## Zn2V4O9 (P-1)
r2SCAN+U results
density: 5.26 g/cm³
energy above competing phases: 59 meV/atom

## Al2Co3FeHfMo (Pmm2)
r²SCAN results
density: 8.81 g/cm³
cohesive energy: 5.10 eV/atom
states at Fermi level: 0.267 per eV per atom

## Fe5Si3 (P4/mmm)
r²SCAN results
density: 6.89 g/cm³
energy above competing phases: 88 meV/atom
cohesive energy: 4.82 eV/atom
states at Fermi level: 0.44 per eV per atom
experimental value: Fe5Si3 (hexagonal, P63/mcm): density = 6.55 g/cm³

## Cu2HgO4 (P-1)
r2SCAN+rVV10 results
density: 7.31 g/cm³
cohesive energy: 3.43 eV/atom

## SnMoO3 (P-1)
r2SCAN+rVV10 results
density: 5.85 g/cm³
energy above competing phases: 90 meV/atom
cohesive energy: 5.39 eV/atom

## Al3LuO6 (P42/nmc)
r²SCAN results
density: 6.34 g/cm³
energy above competing phases: 79 meV/atom
cohesive energy: 6.61 eV/atom

## AlFeLi2Mn4O8 (Cc)
r2SCAN+U results
density: 3.85 g/cm³
energy above competing phases: 21 meV/atom

## orthorhombic silver indium diselenide
r2SCAN+rVV10 results
density: 5.72 g/cm³
energy above competing phases: -15 meV/atom
cohesive energy: 3.30 eV/atom
experimental value: AgInSe2 (I-42d): cohesive energy = 3.122 eV per atom (heat of atomization); AgInSe2 (chalcopyrite, I-42d): density = 5.82 g/cm³ (298 K)